formula	theory	remark	reaction energy (each species adsorbed separately) [eV]
surface reaction CHCHCO_ads → CCHCO_ads + H_ads on single-crystal Ru(0001)	RPBE//rev-vdW-DF2	not checked against measurements	-0.16